DFT results

HSE12 run on Cr4ZnC2P [P-6m2], indium replacing zinc, substitution level 1/4 finished: density of states within about 0.4 eV of the Fermi energy = 0.196 states/eV per atom, spin polarization ratio near the Fermi energy = -22.71 %, total magnetic moment per cell = 43.72 Bohr magnetons, maximum local spin moment = 2.847 Bohr magnetons
r2SCAN+rVV10 run on FeWO4Cl [P4/nmm], nanosheet, 1 ML (remark: not the ground state) finished: average nearest-neighbor distance = 1.853 angstrom, height difference Δz between the highest and lowest atoms = 7.471 angstrom, lattice parameter a = 6.673 angstrom
DFT-HSE06 run on ZrIr2Zn [Fm-3m] finished: density of states within about 0.4 eV of the Fermi energy = 0.089 states/eV per atom
optPBE-vdW run on Y6Au5Sn [Cmmm], neutral Y interstitial, 36-atom cell finished: density of states within about 0.4 eV of the Fermi energy = 0.735 states/eV per atom
PET-MAD-S 1.6 (machine-learned potential) run on Sc2Ru6B [Fm-3m] finished: formation energy per atom = -0.26 eV/atom
DFT-PBEsol run on NaLi5O6 [R32] finished: low-frequency dielectric constant = 16.1
DFT-PBEsol run on Rb2AgAuH6 [I4/mmm] (remark: without LO-TO splitting) finished: top zone-centre optical mode = 1823 cm^-1
DFT-HSE06 run on HfZr3NbN5 [R3m], neutral zirconium monovacancy (site 3 of 3), supercell size: 30 atoms finished: density of states within about 0.4 eV of the Fermi energy = 0.268 states/eV per atom
PET-OMat-S (machine-learned potential) run on CsAcTe2 [R-3m] (remark: without LO-TO splitting) finished: top zone-centre optical mode = 114 cm^-1
r2SCAN+rVV10 run on MgCdZnSe3 [Imm2], Ga substituting for Zn, 1 in 5 (remark: doubtful: it includes the strain energy of another functional's geometry) finished: energy of substitution = 1.44 eV
DFT-r2SCAN run on CoCrO4 [Cmcm], (110) surface, 13.4 Å film (remark: doubtful: the cell isn't fully relaxed) finished: IP = 5.11 eV
DFT-r2SCAN run on WPt2 [Cmcm], (001) surface plane, 4.5 Å thick film finished: surface formation energy = 2.06 J m-2
DFT-PBEsol run on NbWMo [C2/m] finished: average volume per atom = 16.1 Å³/atom
DFT-r2SCAN run on CdZn2O3 [Cc], neutral Cd vacancy, 36-atom cell finished: total magnetic moment per cell = 1.993 Bohr magnetons, maximum local spin moment = 0.273 Bohr magnetons
DFT-PBEsol run on MgMnBi2S4Br2 [C2/m], (100) surface, 12.5 Å film (remark: not the ground state) finished: net spin moment = 0.50 μ_B/atom
HISS run on TeAsCl, nanosheet (remark: doubtful) finished: electron affinity (EA) = 5.07 eV
bond-order (force field) run on Cd2ZnTe3 [C2] finished: wavenumber of the lowest-lying optical phonon at the Brillouin zone centre (negative if imaginary) = 58.82 cm^-1
SevenNet-0 (machine-learned potential) run on Sr2Sc2O5 [C2/m] (remark: without LO-TO splitting) finished: top zone-centre optical mode = 587 cm^-1
DSH run on ordered Ga0.5Al0.5Te0.375Se0.625 [P3m1], phosphorus replacing selenium (site 2 of 5), substitution level 1/20 (remark: doubtful) finished: total magnetic moment per cell = 1 Bohr magnetons, maximum local spin moment = 0.253 Bohr magnetons
DFT-PBEsol run on Ti10PdPt [C2/m] finished: bulk modulus K = 138 GPa
DFT-r2SCAN run on CrZn6 [I4/mmm], Ni substituting for Zn (site 1 of 2), 1 in 24 finished: density of states within about 0.4 eV of the Fermi energy = 0.361 states/eV per atom, spin polarization ratio near the Fermi energy = 1.24 %, total magnetic moment per cell = 0.919 Bohr magnetons, maximum local spin moment = 3.068 Bohr magnetons
DFT-r2SCAN run on Mg3Y4Sn [R-3m], lead replacing magnesium (next to 3 Mg, 3 Sn and 8 Y), substitution level 1/12 finished: lattice parameter a = 5.333 angstrom, cell length c = 26.20 angstrom, mean dopant–neighbour distance over the 14 closest atoms = 3.527 angstrom, relative variation of the volume per atom = 0.062 %
DFT-r2SCAN run on ordered Hf0.5Ti0.5SSe [C2/m] (remark: doubtful: it includes the strain energy of another functional's geometry) finished: formation energy per atom = -1.54 eV/atom
DFT-HSE06 run on Ca2CoTeO6 [P21/c], (010) surface plane, 5.6 Å thick film finished: average nearest-neighbor distance = 1.964 angstrom, z_max − z_min of the slab's atomic positions = 4.727 angstrom, shortest interatomic distance = 1.722 angstrom
r2SCAN+D4 run on B6As5Sb [Pm], aluminum replacing boron (site 6 of 6), substitution level 1/24 (remark: doubtful: it includes the strain energy of another functional's geometry) finished: energy of substitution = 0.59 eV
HISS run on Sr3MgIn [Cmcm], (001) surface, 11.5 Å film finished: vacuum work function = 2.85 eV
DFT-r2SCAN run on ordered LiBa0.5Ca0.5P [C2/m] finished: calculated E_g = 1.04 eV
DFT-PBEsol run on Ta2WGe3Si3 [C2], neutral Ta vacancy, 27-atom cell, from the pure elements finished: formation energy E_f = 2.50 eV
DFT-r2SCAN run on Mg3ZnSn2O8 [Imm2] finished: lattice parameter a = 6.027 angstrom, lattice parameter b = 6.218 angstrom, cell length c = 8.591 angstrom
DFT-r2SCAN run on La6BiSbO6 [Cm] finished: average volume per atom = 22.3 Å³/atom
DFT (LDA) run on Sc2PdAg [P4/mmm] (remark: doubtful: it includes the strain energy of another functional's geometry) finished: formation energy per atom = -0.59 eV/atom
PET-OMAD-S (machine-learned potential) run on CsKZnSn [Ama2] finished: average volume per atom = 38.3 Å³/atom